Calculated properties

δ-ZnCl2 (100) slab, reaction Zn(N2H4)* + 2 Cl* → Zn vacancy + ZnCl2(N2H4)(g) at a top Zn atom (originally bonded to 4 Cl), 1.82 nm² supercell by RPBE//r2SCAN+rVV10 (remark: not checked against measurements) → energy cost of releasing the etch product from the surface into the gas phase 0.79 eV
polar orthorhombic (Pca21) HfO2 with Bi on 12.5% of the cation sites and compensating vacancies on 3.12% of the O sites, stress-free, one quasi-random Hf28Bi4O62 cell by r2SCAN+rVV10 → mean Bader net atomic charge on bismuth 1.97 e, mean Bader net atomic charge on hafnium 2.72 e, mean Bader net atomic charge on oxygen -1.36 e
low-density amorphous structure of InGaZnO4 at 5.53 grams per cubic centimetre, O atom (bonded to 3 Ga and 1 Zn; 2.51 Å from the defect) at an O vacancy holding one H (charge -1; as H on metal; the missing O was bonded to 1 In, 1 Ga and 2 Zn; nearest metals Zn at 1.9 Å, Ga at 1.9 Å, In at 2.3 Å, Zn at 2.4 Å and Ga at 3.5 Å) by HSE06 on r2SCAN geometries (remark: such values missed their lab check; a learned potential made the glass; it may ionize in a larger cell; metals trap two of the electrons, and in HSE06 such forms are almost never as stable as charge +1) → ¹⁷O quadrupolar coupling constant C_Q 4.93 MHz
Mg-on-In substitutional defect near the amorphous HfO2/amorphous In2O3 heterointerface, 3.0 Å into the a-In2O3 from interface 1 by r2SCAN meta-GGA (remark: one site in one model; the glass itself may hold the carrier; includes a wider rearrangement of the stack; the same calculation in HSE06 missed its lab check) → (+1/-1) charge transition level above the VBM of amorphous In2O3 0.64 eV
a-SiO2 (4.1 OH/nm²), reaction O-[C4H12NSi]* + Hf(MeCp)2Me(OMe) → O-Hf(MeCp)2(OMe)* + [C4H12NSi]Me (Hf(MeCp)2Me(OMe) = methoxo(methyl)bis(methylcyclopentadienyl)hafnium) at a full inhibitor layer of bis(dimethylamino)dimethylsilane (bound by SiMe2(NMe2)2 + H* → SiC4H12N* + C2H7N; 2.1 per nm²), surface cell area 1.45 nm² by rev-vdW-DF2//r2SCAN+rVV10 (remark: not checked against measurements; one patch of a glass that a learned potential made; the slab has a lower form) → reaction energy from the separated reactants to the adsorbed products 0.02 eV, reaction energy from the separated reactants to the separated products -0.17 eV
amorphous indium gallium zinc oxide with an atomic ratio of In:Ga:Zn = 5:1:6, Zn atom (bonded to 4 O at 1.96 to 2.02 Å), undefected host, quenched structure no. 2 by LAK on r2SCAN geometries (remark: such values missed their lab check; a learned potential made the glass; the sign means little, as η is near 1) → electric quadrupole interaction constant C_Q(⁶⁷Zn) 18.4 MHz
conversion of adsorbed Al(C2H5)3 and adsorbed RhF6 into adsorbed Al(C2H5)3F and adsorbed RhF5 on Al/Rh-terminated RhAl(110) by optB88-vdW//rev-vdW-DF2 (remark: the same calculation in rev-vdW-DF2 missed its lab check; a lower minimum lies just before the saddle; the saddle is mainly another motion than the bond's breaking; further bonds break past the saddle; the top lies below the separated reactants or products) → ΔE‡ from the separately adsorbed reactants -1.08 eV
α-AlF3(01-12) at its fivefold-coordinated site, ligand transfer F* + GeCl4 → Cl* + GeFCl3, which hands Cl to a top Al atom (originally bonded to 5 F), 1.92 nm² supercell by RPBE//r2SCAN+rVV10 (remark: r2SCAN+rVV10 missed its lab check on barriers; a lower path may exist) → Ea from the adsorbed state 0.59 eV, transition state energy with respect to the separated reactants 0.93 eV, reverse barrier from the adsorbed products 0.03 eV
reconstructed fluorinated (010) surface of β-Ga2O3, with F in terminal and bridging sites, following adsorption of 0.7 HF per nm², 1.37 nm² supercell by r2SCAN+rVV10 (remark: a rebuilt layer, which a real surface needn't reach; from a provisional projection) → bond-averaged ICOHP before surface treatment for the surviving backbonds to F and O of a surface Ga atom to which the treatment attaches 1 new F -4.28 eV, mean ICOHP of the unbroken Ga–F and Ga–O backbonds after surface modification (surface Ga bound to 1 of the added F atoms) -3.19 eV
zircon-type HfSiO4, Si-site Ti (Ti_Si) by r2SCAN meta-GGA → shortest Ti–O bond length, q = 0 1.79 Å, Ti dopant offset from the lattice site at q = 0 0.00 Å, shortest Ti–O bond length, q = -1 1.85 Å, Ti dopant offset from the lattice site at q = -1 0.00 Å, shortest Ti–O bond length, q = -2 1.90 Å, Ti dopant offset from the lattice site at q = -2 0.03 Å
β-Si3N4, Ti–vacancy complex (Ti_Si–Va_N), charge 0, spin 1/2, on the N site with 3 Si at a mean 1.73 Å, about Cs symmetry, nucleus: Ti with 4 N at 1.91 to 2.75 Å, part of the defect and with the most spin by HSE06 hybrid DFT (remark: transition-metal guests' couplings missed their lab check; the orbital term is left out, and may be large) → A_dip(⁴⁷Ti) (A∥ = A_iso + 2A_dip) -9.32 MHz
CuAu-ordered Ga0.5Al0.5As, As-site Ge (Ge_As), atomically ordered alloy by DD-RSH-CAM (remark: this charge state isn't settled) → shortest Ge–Al bond length, q = +1 2.43 Å, Ge dopant offset from the lattice site at q = +1 0.10 Å